Simulation summary

transition-state theory on optB88-vdW//r2SCAN+rVV10 (no better than guessing on published processes) run on clean (111) surface of copper in comparison with amorphous Ta₂O₅ bearing 4.7 OH per square nanometer, initial uptake of HfCl4 after the inhibitor acetylacetone (enol) (100 Pa; a layer with a one-molecule gap in each cell wherever it stays), precursor gas at 10 Pa (remark: r2SCAN+rVV10 missed its lab check on sticking probabilities; first steps on ideal surfaces, not a film's selectivity; one patch of a glass that a learned potential made; the limits are for a further step that takes 1 s or no time; the slab has a lower form; this approach missed its lab check on selectivity; uptake on Cu(111) may be too high) finished: lower bound on log10(r_uptake on Cu(111) / r_uptake on Ta₂O₅) at 150 °C = -8.1, maximum log10 ratio of uptake rates, Cu(111) over Ta₂O₅, at 150 °C (upper bound) = 0.0